Computed values

DFT-r2SCAN run on (20-21) TiCr3Al2 surface [P-3m1, No. 164] finished: workfunction = 3.87 eV
DFT-r2SCAN run on (010) NbV5C3 surface [C2/m, No. 12] finished: workfunction = 3.45 eV
r²SCAN+rVV10 run on (111) TiW surface [Fd-3m, No. 227] finished: workfunction = 3.28 eV
DFT-r2SCAN run on (01-12) Fe7Al surface [R-3m, No. 166] finished: workfunction = 4.71 eV
DFT-PBEsol run on Nb4Mn6CoSi [P-3m1], (10-10) surface, no spin finished: workfunction = 4.27 eV
DFT-r2SCAN run on (0001) Cr2GeB surface [P63/mmc, No. 194] finished: workfunction = 5.00 eV
DFT-r2SCAN run on (021) CoPd surface [Cmcm, No. 63] finished: workfunction = 4.38 eV
DFT-r2SCAN run on HfW4C5 [P63/mmc], (0001) surface finished: workfunction = 3.68 eV
DFT-PBEsol run on (210) Nb4MoAs4 surface [I4/m, No. 87] finished: workfunction = 3.97 eV
DFT-r2SCAN run on Nb3O [R-3c], (20-25) surface finished: workfunction = 3.67 eV
DFT-r2SCAN run on (170) MnFeB surface [Cmcm, No. 63] finished: workfunction = 4.23 eV
DFT-r2SCAN run on (130) Mn3SnN surface [Cmcm, No. 63] finished: workfunction = 4.15 eV